At the HSE06 on r²SCAN geometries level, an In atom (bonded to 5 O and 1 H; to 5 O without the defect; 1.92 Å from the defect) at interstitial H (charge -1; as H on metal; nearest metals Ga at 1.6 Å, In at 1.9 Å, Ga at 2.7 Å, In at 2.9 Å and Ga at 3.0 Å) in amorphous ternary oxide containing indium and gallium in a mole ratio of 1 to 1 (remark: such values missed their lab check, which had only other elements; a learned potential made the glass; usually not the lowest form at this charge) shows a ¹¹⁵In quadrupolar coupling constant C_Q of -288 MHz. According to r2SCAN, an In atom (bonded to 5 O; 3.66 Å from the defect) at an O vacancy holding one H (charge +1; as H on metal; the missing O was bonded to 1 In, 2 Ga and 1 Zn; nearest metals Ga at 1.8 Å, Zn at 2.1 Å, In at 2.3 Å, Ga at 2.3 Å and Ga at 3.4 Å) in InGaZnO₄ in the amorphous state (remark: such values missed their lab check, which had only other elements; a learned potential made the glass) has a ¹¹⁵In quadrupolar coupling constant C_Q of -154 MHz and a η (EFG) of 0.77. According to LAK on r²SCAN geometries, an In atom (bonded to 5 O; 3.86 Å from the defect) at an O vacancy holding two H (charge +2; as one H on metal and a hydroxyl; the missing O was bonded to 3 In; nearest metals In at 2.1 Å, In at 2.5 Å, Zn at 2.8 Å, In at 2.9 Å and Zn at 3.4 Å) in amorphous In-Ga-Zn oxide (In:Ga:Zn = 4:2:3) (remark: such values missed their lab check, which had only other elements; a learned potential made the glass) has a ¹¹⁵In quadrupolar coupling constant C_Q of 162 MHz. According to r2SCAN, an In atom (neighbours O at 2.06, 2.12, 2.16 and 2.18 Å; H at 1.87 Å; nearest metal Zn at 3.08 Å; 1.87 Å from the defect) at an O vacancy holding one H (charge +1; as H on metal; the missing O was bonded to 3 In; nearest metals In at 2.1 Å, In at 2.2 Å, In at 2.6 Å, Zn at 3.3 Å and Zn at 3.5 Å) in amorphous indium gallium zinc oxide with an atomic ratio of In:Ga:Zn = 3:1:2 (remark: such values missed their lab check, which had only other elements; a learned potential made the glass) has a ¹¹⁵In quadrupolar coupling constant C_Q of 97 MHz and a η (EFG) of 0.79. According to HSE06 on r²SCAN geometries, an In atom (bonded to 6 O at 2.07 to 2.37 Å) in In₂O₃ in the amorphous state (defect-free, quenched sample 2) (remark: such values missed their lab check, which had only other elements; a learned potential made the glass) has a ¹¹⁵In quadrupolar coupling constant C_Q of 126 MHz. At the LAK on r²SCAN geometries level, an In atom (with a share of the trapped electrons; neighbours O at 2.09, 2.12, 2.19 and 2.25 Å; nearest metal Zn at 3.02 Å; 2.27 Å from the defect) at an O vacancy (charge 0; the missing O was bonded to 2 In and 2 Zn; nearest metals Zn at 2.1 Å, In at 2.3 Å, Zn at 2.3 Å, In at 2.5 Å and Zn at 2.9 Å) in amorphous indium gallium zinc oxide with an atomic ratio of In:Ga:Zn = 5:1:6 (remark: such values missed their lab check, which had only other elements; a learned potential made the glass; it may ionize in a larger cell) shows a ¹¹⁵In quadrupolar coupling constant C_Q of 194 MHz and a η (EFG) of 0.80. According to HSE06 on r²SCAN geometries, an In atom (bonded to 6 O; 3.77 Å from the defect) at an O vacancy (charge 0; the missing O was bonded to 1 In and 3 Zn; nearest metals Zn at 1.7 Å, In at 1.9 Å, Zn at 2.1 Å, Zn at 2.4 Å and Zn at 3.2 Å) in amorphous ternary oxide containing indium and zinc in a mole ratio of 1 to 3 (remark: such values missed their lab check, which had only other elements; a learned potential made the glass; it may ionize in a larger cell) has a ¹¹⁵In quadrupolar coupling constant C_Q of -124 MHz. At the LAK on r²SCAN geometries level, an In atom (bonded to 7 O; 2.70 Å from the defect) at interstitial H (charge +1; as a hydroxyl; nearest metals In at 2.4 Å, In at 2.6 Å, In at 2.7 Å, In at 2.7 Å and Ga at 2.9 Å) in amorphous In-Ga oxide (In:Ga = 2:1) (remark: such values missed their lab check, which had only other elements; a learned potential made the glass; the sign means little, as η is near 1) shows a ¹¹⁵In quadrupolar coupling constant C_Q of -255 MHz.